Computed values

According to DFT-r2SCAN, Cd$_{3}$ZnSe$_{4}$ (R3m) (at p = 1 GPa) has a volume per atom of 26.8 Å3/atom.